According to r²SCAN, an O atom (bonded to 2 Ga and 1 Zn at 1.84 to 1.91 Å) in amorphous InGaZnO4 (defect-free, quenched sample 7) (remark: such values missed their lab check; a learned potential made the glass) has an electric quadrupole coupling constant C_Q of the O-17 nucleus of 4.38 MHz and an EFG asymmetry parameter η of 0.47.